DFT results

1. Hf2ZrGeO8 [No. 82]: AM05 theoretical energy gap 4.3 eV
2. TiMoNi2Zn2 [P-3m1]: DFT (r2SCAN) ΔH_f -0.2 eV atom⁻¹